Calculated properties

intermediate of the gas-phase ligand exchange Sc(Me-amd)Cp2 + AlH3 → ScH(Me-amd)Cp + AlH2Cp, singlet, with both the old and the new bonds; Me-amd: N,N'-dimethylacetamidinate by ωB97X-D3(BJ) => Al–C separation for the bond created by the reaction 2.13 Å, MBO of the Al–C bond that forms in the reaction 0.79
intermediate of the gas-phase ligand exchange Sc(MeCp)3 + AlCl3 → Sc(MeCp)2Cl + Al(MeCp)Cl2, total spin 0, having both the existing and the new bonds by ωB97X-D3(BJ) => Al–C separation for the bond created by the reaction 2.03 Å, MBO of the Al–C bond that forms in the reaction 0.99
transition state for the gas-phase protolysis reaction Al(CH3O)2(CH3) + CH3OH → Al(CH3O)3 + CH4, singlet reaction channel by ωB97X-D3(BJ) => d(Al–C) of the breaking bond 2.12 Å, Mayer bond order (MBO) of the Al–C bond being broken 0.69, d(H–O) of the breaking bond 1.20 Å, Mayer bond order (MBO) of the H–O bond being broken 0.45, r(Al–O) for the bond being formed 1.84 Å, Mayer bond order of the developing aluminum–oxygen bond 0.68
AlH(CH3)2 + SiF4 → AlH(CH3)F + SiF3CH3 TS (ligand exchange, gas phase), singlet reaction channel by ωB97X-D3(BJ) => d(Al–C) of the breaking bond 2.03 Å, Mayer bond order (MBO) of the Al–C bond being broken 0.77, d(Si–F) of the breaking bond 1.67 Å, Mayer bond order (MBO) of the Si–F bond being broken 0.82, r(Al–F) for the bond being formed 1.94 Å, Mayer bond order of the developing aluminum–fluorine bond 0.39
Ti(CH3)Cl3 + AlH(CH3)2 → TiHCl3 + Al(CH3)3 TS (ligand exchange, gas phase), step 1 of the 2-step path with 2S+1 = 1 by ωB97X-D3(BJ) => Al–C separation for the bond created by the reaction 2.56 Å, MBO of the Al–C bond that forms in the reaction 0.19
exchange reaction AlF3(g) + Ga(CH3)3(g) → Al(CH3)F2(g) + Ga(CH3)2F(g) by ωB97X-D3(BJ) => new Al–C bond length in the first product 1.92 Å, Mayer bond order (MBO) of the newly formed Al–C bond in the first product 1.13, first product's Hirshfeld charge on aluminum 0.73 e, Ga-F bond length in the second product (bond formed by the reaction) 1.78 Å, Mayer bond order between the newly bonded Ga and F atoms in the second product 0.93, Hirshfeld atomic charge of Ga in the second reaction product 0.59 e